Simulation summary

Calculations on trigonal Ca2SnTe3 (P-3m1) with hybrid DFT (HSE06) yield a calculated least direct gap of 1.76 eV, a calculated band gap with spin-orbit coupling of 1.56 eV and a calculated least direct gap with spin-orbit coupling of 1.56 eV.
Calculations on trigonal BrClH2Mn2O2 (P3m1) with hybrid DFT (HSE06) yield a calculated least direct gap of 3.93 eV.